Calculated properties

We ran DFT-r2SCAN on InSc₂S₄ [I4₁/amd] and found that its D(E) averaged from about 0.4 eV below to about 0.4 eV above E_F is 0.396 states/eV per atom.
We ran DFT-PBEsol on a neutral missing Fe atom (VFe) (site 4 of 4) in NiFe₇ [R-3m] (32-site supercell) and found that its D(E) averaged from about 0.4 eV below to about 0.4 eV above E_F is 1.090 states/eV per atom, its near-E_F spin polarization is -13.20 %, its total spin magnetic moment of the cell is 67.57 μ_B and its maximum local spin moment is 2.662 μ_B.